With r2SCAN+U, we obtain for serrabrancaite (MnPO4·H2O) a 11 component of the elastic stiffness tensor in Voigt notation of 157 GPa, a 12 component of the elastic stiffness tensor in Voigt notation of 83.9 GPa, a 13 component of the elastic stiffness tensor in Voigt notation of 44.3 GPa, a 22 component of the elastic stiffness tensor in Voigt notation of 126 GPa, a 23 component of the elastic stiffness tensor in Voigt notation of 33.7 GPa and a 33 component of the elastic stiffness tensor in Voigt notation of 97.0 GPa.